First-principles data

A F–B defect pair (F_i–B_C) in 4H-SiC in P6_3mc (4H polytype, charge +2, Cs symmetry) was studied in r²SCAN, where its d(B–F) at the defect equals 1.401 Å and its net integrated spin magnetization equals 0 μB.